First-principles data

| Formula | Symmetry | System | Functional | Remark | Result |
|---|---|---|---|---|---|
| NiAg11Sn3Sb | Pm, monoclinic | biaxial ε_∥ = -3%, (100) plane | DFT-r2SCAN | - | atomic volume 18.3 A^3/atom |
| Ge5Si9 | R3m | +1.5% uniaxial strain along [0001] | DFT-PBEsol | - | electron effective mass 0.27 m_0 |
| double perovskite Cs2AgInF6 | Fm-3m, cubic | - | GLLB-SC | - | calculated E_gap 4.96 eV |
| hafnium orthosilicate | F-43m, cubic | (001) plane strained biaxially by -2.25%, remaining dimensions unchanged | PET-MAD-S 1.6 (machine-learned potential) | - | energy relative to the unstrained structure 17.07 meV/atom; average in-plane normal stress (+ tensile, − compressive) -5.544 GPa |
| ordered Cd1.5Zn1.5P2 | P-42m, tetragonal | - | PET-OMat-S (machine-learned potential) | - | ΔH_f 0.07 eV/atom |
| HgZn2Sn | F-43m, cubic | - | DFT-PBEsol | - | mass density 9.245 g cm⁻³; average distance from each atom to its closest neighbor 2.972 Å; lattice parameter a 6.864 Å; mean distance d_avg of the 8 nearest atoms from the Sn site 2.972 Å |
| ordered Mg0.25Cd0.5Zn0.25O | P3m1, trigonal | biaxial ε_∥ = -2.4%, (10-10) plane | DFT-PBEsol | - | atomic volume 13.7 A^3/atom |
| SiSSe | - | atomically thin sheet | HSEsol | doubtful | EA 5.18 eV |